First-principles data

We ran HSE06 hybrid DFT on rocksalt MgSe and found that its lattice constant a is 5.466 Å. As measured, MgSe (Fm-3m) has a = 5.462 Å (rock salt). We ran r2SCAN meta-GGA on intermetallic TiVRhGa(110) (No. 216) (film thickness 10.8 Å) and found that its surface energy is 2.21 J/m². When a film, in (100) orientation, of intermetallic VWRu (~8 Å thick) is calculated with DFT (PBEsol), the work function is 4.07 eV. When a two-dimensional structure of KOsOBr₄ (No. 12) (1L) is calculated with r2SCAN+D3(BJ), the cleavage energy is 0.25 J/m².